Calculated properties

Task: estimate the r2SCAN+SOC result for electrons in BeGeN2 [I-42d].
Answer: thermoelectric power at 300 K and a carrier density of 1e+18 cm⁻³ -450 μV/K, thermoelectric power at 300 K and a carrier density of 1e+19 cm⁻³ -258 μV/K, thermoelectric power at 300 K and a carrier density of 1e+20 cm⁻³ -103 μV/K and thermoelectric power at 300 K and a carrier density of 1e+21 cm⁻³ -29 μV/K

Q: What does HSE06+SOC give for holes in PbAs2O6 [P-31m]?
A: The thermoelectric power at 300 K and a carrier density of 1e+18 cm⁻³ is 496 μV/K, the thermoelectric power at 300 K and a carrier density of 1e+19 cm⁻³ is 300 μV/K, the thermoelectric power at 300 K and a carrier density of 1e+20 cm⁻³ is 126 μV/K and the thermoelectric power at 300 K and a carrier density of 1e+21 cm⁻³ is 41 μV/K.

Q: What does HSE06+SOC give for electrons in ZnBeTe2 [Pmn21]?
A: The thermoelectric power at 300 K and a carrier density of 1e+18 cm⁻³ is -535 μV/K, the thermoelectric power at 300 K and a carrier density of 1e+19 cm⁻³ is -344 μV/K, the thermoelectric power at 300 K and a carrier density of 1e+20 cm⁻³ is -184 μV/K and the thermoelectric power at 300 K and a carrier density of 1e+21 cm⁻³ is -58 μV/K.

Task: estimate the HSE06+SOC result for valence-band holes in β-Ge₃N₄.
Answer: thermoelectric power at 300 K and a carrier density of 1e+18 cm⁻³ 714 μV/K, thermoelectric power at 300 K and a carrier density of 1e+19 cm⁻³ 516 μV/K, thermoelectric power at 300 K and a carrier density of 1e+20 cm⁻³ 318 μV/K and thermoelectric power at 300 K and a carrier density of 1e+21 cm⁻³ 124 μV/K

Q: What does r2SCAN+SOC give for CB electrons in AgCuIn₂Te₄ [I4̄] (remark: The undoped crystal's own electrons and holes change the coefficient by 10 μV/K or more up to 10¹⁸ per cm³ at 600 K and up to 10¹⁸ at 900 K, and the second set's often at heavier doping and lower temperature too. Those values hang on the gap, and on giving electrons and holes the same relaxation time. r2SCAN usually makes a gap too narrow. HSE06 gives these bands a gap of 0.75 eV)?
A: The thermoelectric power at 300 K and a carrier density of 1e+18 cm⁻³ is -136 μV/K, the thermoelectric power at 300 K and a carrier density of 1e+19 cm⁻³ is -48 μV/K and the thermoelectric power at 300 K and a carrier density of 1e+20 cm⁻³ is -48 μV/K.

Task: estimate the HSE06+SOC result for valence-band holes in SrGaAsO [P6₃mc].
Answer: thermoelectric power at 300 K and a carrier density of 1e+18 cm⁻³ 388 μV/K, thermoelectric power at 300 K and a carrier density of 1e+19 cm⁻³ 204 μV/K, thermoelectric power at 300 K and a carrier density of 1e+20 cm⁻³ 87 μV/K and thermoelectric power at 300 K and a carrier density of 1e+21 cm⁻³ 40 μV/K

Q: What does r2SCAN+SOC give for CB electrons in ordered CdSe₀.₅S₀.₅ [I4̄2d]?
A: The thermoelectric power at 300 K and a carrier density of 1e+18 cm⁻³ is -233 μV/K, the thermoelectric power at 300 K and a carrier density of 1e+19 cm⁻³ is -82 μV/K and the thermoelectric power at 300 K and a carrier density of 1e+20 cm⁻³ is -23 μV/K.

Task: estimate the r2SCAN+SOC result for valence-band holes in FeTiTe [F4̄3m] (remark: The undoped crystal's own electrons and holes change the coefficient by 10 μV/K or more up to 10¹⁸ per cm³ at 900 K, and the second set's often at heavier doping and lower temperature too. Those values hang on the gap, and on giving electrons and holes the same relaxation time. r2SCAN usually makes a gap too narrow).
Answer: thermoelectric power at 300 K and a carrier density of 1e+18 cm⁻³ 696 μV/K, thermoelectric power at 300 K and a carrier density of 1e+19 cm⁻³ 498 μV/K, thermoelectric power at 300 K and a carrier density of 1e+20 cm⁻³ 303 μV/K and thermoelectric power at 300 K and a carrier density of 1e+21 cm⁻³ 129 μV/K

Q: What does r2SCAN+SOC give for electrons in RhPS4 [P-1] (remark: The undoped crystal's own electrons and holes change the coefficient by 10 μV/K or more up to 10¹⁸ per cm³ at 900 K, and the second set's often at heavier doping and lower temperature too. Those values hang on the gap, and on giving electrons and holes the same relaxation time. r2SCAN usually makes a gap too narrow. HSE06 gives these bands a gap of 2.11 eV)?
A: The thermoelectric power at 300 K and a carrier density of 1e+18 cm⁻³ is -615 μV/K, the thermoelectric power at 300 K and a carrier density of 1e+19 cm⁻³ is -417 μV/K, the thermoelectric power at 300 K and a carrier density of 1e+20 cm⁻³ is -229 μV/K and the thermoelectric power at 300 K and a carrier density of 1e+21 cm⁻³ is -79 μV/K.

Q: What does r2SCAN+SOC give for valence-band holes in Ta₂NiSe₇ [C2/m] (remark: The undoped crystal's own electrons and holes change the coefficient by 10 μV/K or more up to 10²⁰ per cm³ at 300 K, up to 10²¹ at 600 K and up to 10²¹ at 900 K, and the second set's often at heavier doping and lower temperature too. Those values, of which some even have their sign reversed, hang on the overlap, and on giving electrons and holes the same relaxation time. r2SCAN can close a real gap. HSE06 gives these bands no gap)?
A: The thermoelectric power at 300 K and a carrier density of 1e+18 cm⁻³ is -6 μV/K, the thermoelectric power at 300 K and a carrier density of 1e+19 cm⁻³ is -6 μV/K, the thermoelectric power at 300 K and a carrier density of 1e+20 cm⁻³ is -5 μV/K and the thermoelectric power at 300 K and a carrier density of 1e+21 cm⁻³ is 28 μV/K.

Q: What does r2SCAN+SOC give for valence-band holes in InVO₄ [I4₁/amd]?
A: The thermoelectric power at 300 K and a carrier density of 1e+18 cm⁻³ is 677 μV/K, the thermoelectric power at 300 K and a carrier density of 1e+19 cm⁻³ is 479 μV/K, the thermoelectric power at 300 K and a carrier density of 1e+20 cm⁻³ is 282 μV/K and the thermoelectric power at 300 K and a carrier density of 1e+21 cm⁻³ is 106 μV/K.

Task: estimate the HSE06+SOC result for valence-band holes in CuAu-ordered CuAlS₂.
Answer: thermoelectric power at 300 K and a carrier density of 1e+18 cm⁻³ 570 μV/K, thermoelectric power at 300 K and a carrier density of 1e+19 cm⁻³ 374 μV/K, thermoelectric power at 300 K and a carrier density of 1e+20 cm⁻³ 189 μV/K and thermoelectric power at 300 K and a carrier density of 1e+21 cm⁻³ 69 μV/K

Q: What does HSE06+SOC give for electrons in Ba2Pb [Pnma]?
A: The thermoelectric power at 300 K and a carrier density of 1e+18 cm⁻³ is -360 μV/K, the thermoelectric power at 300 K and a carrier density of 1e+19 cm⁻³ is -175 μV/K, the thermoelectric power at 300 K and a carrier density of 1e+20 cm⁻³ is -62 μV/K and the thermoelectric power at 300 K and a carrier density of 1e+21 cm⁻³ is -32 μV/K.

Task: estimate the HSE06+SOC result for CB electrons in Sr₂In₂O₅ [C2/m].
Answer: thermoelectric power at 300 K and a carrier density of 1e+18 cm⁻³ -337 μV/K, thermoelectric power at 300 K and a carrier density of 1e+19 cm⁻³ -155 μV/K and thermoelectric power at 300 K and a carrier density of 1e+20 cm⁻³ -43 μV/K

Q: What does r2SCAN+SOC give for valence-band holes in RbErS₂ [R3̄m]?
A: The thermoelectric power at 300 K and a carrier density of 1e+18 cm⁻³ is 502 μV/K, the thermoelectric power at 300 K and a carrier density of 1e+19 cm⁻³ is 310 μV/K, the thermoelectric power at 300 K and a carrier density of 1e+20 cm⁻³ is 154 μV/K and the thermoelectric power at 300 K and a carrier density of 1e+21 cm⁻³ is 47 μV/K.

Q: What does r2SCAN+SOC give for CB electrons in C₂H₂N₈O₃Pb [C2/c]?
A: The thermoelectric power at 300 K and a carrier density of 1e+18 cm⁻³ is -654 μV/K, the thermoelectric power at 300 K and a carrier density of 1e+19 cm⁻³ is -456 μV/K, the thermoelectric power at 300 K and a carrier density of 1e+20 cm⁻³ is -261 μV/K and the thermoelectric power at 300 K and a carrier density of 1e+21 cm⁻³ is -86 μV/K.

Task: estimate the r2SCAN+SOC result for valence-band holes in BiSF [Pnma].
Answer: thermoelectric power at 300 K and a carrier density of 1e+18 cm⁻³ 679 μV/K, thermoelectric power at 300 K and a carrier density of 1e+19 cm⁻³ 482 μV/K, thermoelectric power at 300 K and a carrier density of 1e+20 cm⁻³ 289 μV/K and thermoelectric power at 300 K and a carrier density of 1e+21 cm⁻³ 122 μV/K

Task: estimate the HSE06+SOC result for CB electrons in stannite Cu₂HgGeS₄.
Answer: thermoelectric power at 300 K and a carrier density of 1e+18 cm⁻³ -254 μV/K, thermoelectric power at 300 K and a carrier density of 1e+19 cm⁻³ -96 μV/K and thermoelectric power at 300 K and a carrier density of 1e+20 cm⁻³ -28 μV/K

Q: What does r2SCAN+SOC give for valence-band holes in LiSrAl₃N₄ [P1̄]?
A: The thermoelectric power at 300 K and a carrier density of 1e+18 cm⁻³ is 578 μV/K, the thermoelectric power at 300 K and a carrier density of 1e+19 cm⁻³ is 380 μV/K, the thermoelectric power at 300 K and a carrier density of 1e+20 cm⁻³ is 191 μV/K and the thermoelectric power at 300 K and a carrier density of 1e+21 cm⁻³ is 44 μV/K.

Task: estimate the r2SCAN+SOC result for valence-band holes in Ag₂As₃ [C2/m] (remark: The undoped crystal's own electrons and holes change the coefficient by 10 μV/K or more up to 10¹⁹ per cm³ at 600 K and up to 10²⁰ at 900 K, and the second set's often at heavier doping and lower temperature too. Those values, of which some even have their sign reversed, hang on the gap, and on giving electrons and holes the same relaxation time. r2SCAN usually makes a gap too narrow. HSE06 gives these bands a gap of 0.75 eV).
Answer: thermoelectric power at 300 K and a carrier density of 1e+18 cm⁻³ 599 μV/K, thermoelectric power at 300 K and a carrier density of 1e+19 cm⁻³ 402 μV/K, thermoelectric power at 300 K and a carrier density of 1e+20 cm⁻³ 210 μV/K and thermoelectric power at 300 K and a carrier density of 1e+21 cm⁻³ 59 μV/K

Q: What does r2SCAN+SOC give for valence-band holes in Sr₂NCl [R3̄m] (remark: The holes are so heavy that they may hop rather than move in bands, which the calculation assumes)?
A: The thermoelectric power at 300 K and a carrier density of 1e+18 cm⁻³ is 856 μV/K, the thermoelectric power at 300 K and a carrier density of 1e+19 cm⁻³ is 658 μV/K, the thermoelectric power at 300 K and a carrier density of 1e+20 cm⁻³ is 461 μV/K and the thermoelectric power at 300 K and a carrier density of 1e+21 cm⁻³ is 272 μV/K.

Task: estimate the r2SCAN+SOC result for valence-band holes in Sr₃CrN₃ [P6₃/m] (remark: The undoped crystal's own electrons and holes change the coefficient by 10 μV/K or more up to 10²⁰ per cm³ at 300 K, up to 10²¹ at 600 K and up to 10²¹ at 900 K, and the second set's often at heavier doping and lower temperature too. Those values, of which some even have their sign reversed, hang on the overlap, and on giving electrons and holes the same relaxation time. r2SCAN can close a real gap. HSE06 gives these bands no gap).
Answer: thermoelectric power at 300 K and a carrier density of 1e+18 cm⁻³ -5 μV/K, thermoelectric power at 300 K and a carrier density of 1e+19 cm⁻³ -5 μV/K, thermoelectric power at 300 K and a carrier density of 1e+20 cm⁻³ -6 μV/K and thermoelectric power at 300 K and a carrier density of 1e+21 cm⁻³ -2 μV/K

Q: What does r2SCAN+SOC give for CB electrons in Ba₂LaAg₅Se₆ [C2/m]?
A: The thermoelectric power at 300 K and a carrier density of 1e+18 cm⁻³ is -503 μV/K, the thermoelectric power at 300 K and a carrier density of 1e+19 cm⁻³ is -306 μV/K, the thermoelectric power at 300 K and a carrier density of 1e+20 cm⁻³ is -119 μV/K and the thermoelectric power at 300 K and a carrier density of 1e+21 cm⁻³ is -17 μV/K.

Q: What does HSE06+SOC give for CB electrons in K₄BeP₂ [R3̄m]?
A: The thermoelectric power at 300 K and a carrier density of 1e+18 cm⁻³ is -346 μV/K, the thermoelectric power at 300 K and a carrier density of 1e+19 cm⁻³ is -162 μV/K and the thermoelectric power at 300 K and a carrier density of 1e+20 cm⁻³ is -45 μV/K.